DFT results

Q: What does DFT-PBE give for zinc-blende CdSe (remark: doubtful: it includes the strain energy of another functional's geometry)?
A: The ΔE relative to the WZ phase is -1.49 meV atom⁻¹.